First-principles data

rubidium scandium oxide RbScO2 [No. 194]
functional: DFT (PBEsol)
lowest zone-center optical phonon frequency (negative if imaginary): 70.01 cm⁻¹

rubidium potassium hydride Rb4KH5 [No. 166], -3% biaxial strain in the (0001) plane, other dimensions held
functional: HSE06 hybrid DFT
calculated band gap E_g: 3.90 eV

sodium calcium hafnium telluride Na2CaHfTe4 [No. 10], at 8 GPa
functional: revM11
calculated direct band gap: 4.799 eV

silver sodium yttrium chloride AgNa2YCl6 [No. 146], on the lattice of KNa2YCl6
functional: r2SCAN meta-GGA
lowest zone-center optical phonon frequency (negative if imaginary): 20.92 cm⁻¹
mean electronic dielectric constant ε_∞: 2.636
polarization-averaged long-wavelength refractive index: 1.623
double refraction (n_e − n_o): -0.103